Simulation summary

| Formula | Case | Method | Remark | Result |
|---|---|---|---|---|
| 4H-carborundum | vacant Si site neighboring Cl incorporated on the C sublattice, 4H polytype, charge +2, spin 3/2, on the hexagonal site of Si and the quasi-cubic site of C, about Cs symmetry, nucleus: Si with 4 C at 1.85 to 1.89 Å, 1.85 Å from the atom with the most spin, mean of 2 alike | hybrid DFT (HSE06) | a state with opposed spins is lower; the ground state is unsure | site spin magnetisation (Voronoi-cell integration) 0.010 electrons; atomic s spin population ρ_s (PAW sphere) -0.004 electrons; p-orbital spin population in the atom's PAW sphere -0.009 electrons; d-projected spin magnetization within the atom's PAW sphere 0.012 electrons |
| silicon-alloyed rutile TiO2 containing 1 Si in place of Ti per 8 formula units | (110) film clamped to the lattice of RuO2, space group P1, the ideal rutile cell's axes a ≤ b | r²SCAN+rVV10 | not checked against measurements; for one orientation of the dopants | a-axis lattice constant 4.457 Å; lattice constant b 4.459 Å; lattice parameter c 3.106 Å; V_f.u. 30.86 Å³; max(abs(α − 90°), abs(β − 90°), abs(γ − 90°)) 0.2 ° |
| Ru-for-Ir substitution at the Σ5 (310)[001] symmetric tilt grain boundary in IrAl of CsCl type | one solute atom per 0.85 nm² | RPBE | not checked against measurements | segregation energy at the most stable site, relative to a substitutional site in bulk IrAl (negative = favorable segregation) 0.28 eV |
| (0001) face of beta-Si3N4 carrying 6.0 OH and 6.0 NH groups per square nanometer | etch step (*N)2(*NH)SiF + H2O(g) → (*N)(*NH)SiF(OH) + *NH (H2O breaking the Si-N back bond (to *N)), 1.50 nm² cell | RPBE//r²SCAN+rVV10 | not checked against measurements; the surface is metastable, as it has a lower form | ΔE_ads prior to reaction (< 0 when bound) -0.17 eV; energy change on forming the product from the separated reactants 1.26 eV; ΔE_rxn (separated reactants → product, best site found) 0.51 eV |